Calculated properties

* perovskite BaZrO₃ with 2 Y substituting for Ba and 1 Ba vacancy per 8 formula units, Pmm2 symmetry, lowest in energy of the configurations tested, relaxed at zero stress: r2SCAN+rVV10 (remark: not checked against measurements) ECN of Ba 10.0, maximum atomic displacement of Ba relative to its ideal position 0.19 angstrom, mean Zr–X distance (X = bonded atom) 2.101 angstrom, minimum Zr bond distance d_min 2.032 angstrom, ECN of Zr 5.9, maximum atomic displacement of Zr relative to its ideal position 0.10 angstrom
* perovskite CaTiO3 with 6 Ba for Ca and 6 Hf for Ti in 8 formula units, one quasi-random cell, stress-free, space group P1: r2SCAN+rVV10 (remark: not checked against measurements) ECN of Ba 11.0, maximum atomic displacement of Ba relative to its ideal position 0.14 angstrom, mean Hf–X distance (X = bonded atom) 2.076 angstrom, minimum Hf bond distance d_min 2.023 angstrom, ECN of Hf 6, maximum atomic displacement of Hf relative to its ideal position 0.08 angstrom
* Ba-doped antipolar orthorhombic Pbca Hf₀.₂₅Zr₀.₇₅O₂ with 6.25% Ba on the cation sites and 3.12% charge-compensating O vacancies on the O sites, zero stress, one Zr₂₃Hf₇Ba₂O₆₂ special quasirandom structure (SQS): r2SCAN+rVV10 effective coordination number (ECN) of Ba 7.2, average length of bonds to Ba 2.636 angstrom, effective coordination number (ECN) of Zr 6.5, average length of bonds to Zr 2.140 angstrom, effective coordination number (ECN) of Hf 6.7, average length of bonds to Hf 2.130 angstrom